Computed values

| Formula | Space group | Case | Method | Remark | Net spin moment of the cell [μB] | Largest spin moment on one atom [μB] |
|---|---|---|---|---|---|---|
| ordered InSe0.5S0.5 | P-6m2 | Zn atom occupying an In lattice site (ZnIn) (next to 1 In and 3 S), 6.25% Zn | RPBE+D3+U | doubtful: the moment doesn't fit the electron count, so bands are partly filled on this k-mesh | 0.557 | 0.031 |